(010)-oriented Cd₂Hg₃ZnTe₆ surface (Cm, #8), 13.5 Å film; r²SCAN; electron affinity 3.92 eV
(001)-oriented mercury surface (Im3̄m, #229), 3.8 Å film; WC; electron affinity 3.76 eV
Mg2SnBr6 (C2/m), sheet, 1 layer; PBE0@PBE; electron affinity 2.83 eV
LiMgAs (F-43m), (110) surface, 6.6 Å film; HSE06@PBE; electron affinity 3.11 eV
SnSi3 (P3m1), (11-20) surface, 8.0 Å film, hydrogen-capped; r²SCAN; electron affinity 3.14 eV
(100)-oriented ordered Sn₀.₅Si₀.₅O₂ surface (P4̄2₁m, #113), 9.1 Å film; RPBE; electron affinity 5.38 eV
orthorhombic MgGeN2 (Pna21), (100) surface, 13.9 Å film; LDA; electron affinity 3.65 eV
Zn5S2Se2Te (Imm2), (100) surface, 8.0 Å film; HSE03; electron affinity 3.32 eV
SnPtS₂Se₂ (P2/m, #10), nanosheet, 2 layers; HSE06@PBE; electron affinity 4.64 eV
(112̄0)-oriented InAlSbAs surface (P3m1, #156), 6.6 Å film; PBEsol0; electron affinity 3.92 eV
gallium(II) sulfide, Te_{S} defect in a sheet, 1 in 18; LDA (remark: doubtful); electron affinity 4.17 eV
β-zirconium nitride chloride, nanosheet, 1 layer; r²SCAN; electron affinity 4.71 eV
SrAlSnH (P3m1), (11-20) surface, 6.7 Å film; GGA-PBEsol; electron affinity 3.61 eV
(110)-oriented ordered Mg₀.₇₅Zn₀.₂₅O surface (P4/mmm, #123), 4.2 Å film; GGA-PBE; electron affinity 2.60 eV
(110)-oriented ordered Ge₀.₅Si₀.₅O₂ surface (C222₁, #20), 15.2 Å film; GGA-PBE; electron affinity 4.13 eV
(110)-oriented tantalum pentoxide surface (Cmmm, #65), 11.1 Å film; optB88-vdW; electron affinity 4.21 eV; vs measured: Ta2O5 (phase not stated): electron affinity = 3.2 eV
(112̄0)-oriented Ga₃P₂As surface (P3m1, #156), 3.9 Å film; GGA-PBE; electron affinity 3.68 eV
(110)-oriented cubic gallium nitride surface, 14.6 Å film; WC; electron affinity 4.10 eV; vs measured: GaN (P63mc): electron affinity = 4.1 eV
(100)-oriented ordered GaAs₀.₂Sb₀.₈ surface (I4̄m2, #119), 6.5 Å film; revPBE; electron affinity 4.25 eV
(112̄0)-oriented Cd₂Hg₂SeTe₃ surface (R3m, #160), 9.3 Å film; r²SCAN; electron affinity 4.17 eV
LaBiO₂I₂ (P4mm, #99), nanosheet, 2 layers; PBE+D3(BJ) (remark: doubtful); electron affinity 5.11 eV
(112̄0)-oriented ordered AlAs₀.₅P₀.₅ surface (P3m1, #156), 11.9 Å film; GGA-PBE; electron affinity 3.87 eV
(100)-oriented GaIn₂PAs₂ surface (I4̄m2, #119), 8.4 Å film; revPBE+D3; electron affinity 3.92 eV
(110)-oriented xenotime yttrium phosphate surface, 12.2 Å film; LDA; electron affinity 2.89 eV